Simulation summary

HSE06 gives Bi2O3 (space group P-3m1) a computed smallest valence-to-conduction band separation at the same k-point of 2.41 eV. Experimentally, Bi2O3 (β, tetragonal, P-421c) has a band gap of 2.58 eV.
r²SCAN fit to orders, mean field gives VPS3 (space group Cmc21) (transition: Néel) a T_N^MF (total-energy mapping) of 1029 K.
PBE predicts that Ba2Pt3Si5 (space group Ibam) has a ρ_calc of 8.42 g/cc, an energy relative to competing phases of 23 meV/atom, an energy of cohesion of 5.04 eV/atom and a DOS at EF of 0.33 per eV per atom.
r²SCAN+rVV10 predicts that K2Cd3Te4 (space group P42/nnm) has a volume of 34.3 A^3/atom.
HSE06 gives PtI2 (space group I41/a) a computed smallest valence-to-conduction band separation at the same k-point of 2.13 eV.
r²SCAN+rVV10 gives NaVCl3 (space group Pnma) a volume of 20.5 A^3/atom.
an optimally tuned hybrid with spin-orbit coupling gives LaBiO2Te (space group Cmcm) a computed band gap of 1.78 eV.
r²SCAN gives W2MnFe (space group P4/mmm) a maximum atomic magnetic moment μ_max of 2.42 μ_B, a μ0M of 0.74 T, a modulus of the electron spin polarization P(EF) of 52 % and an energy of the lowest non-ferromagnetic order relative to the ferromagnetic state of 8.6 meV per magnetic atom.